Simulation summary

OsAl in Pm3̄m, dissolved Au, rich limits set by the pure elements or spontaneous vacancies, ignoring other compounds by RPBE on r2SCAN geometries (remark: the same calculation in r2SCAN missed its lab check; this route is in doubt) -> equilibrium activation energy of diffusion by Os vacancies, from its most stable site (Os-rich) 3.96 eV, equilibrium activation energy of diffusion by Al vacancies, from its most stable site (Os-rich) 7.61 eV, equilibrium activation energy of diffusion by Os vacancies, from its most stable site (Al-rich) 3.23 eV, equilibrium activation energy of diffusion by Al vacancies, from its most stable site (Al-rich) 9.78 eV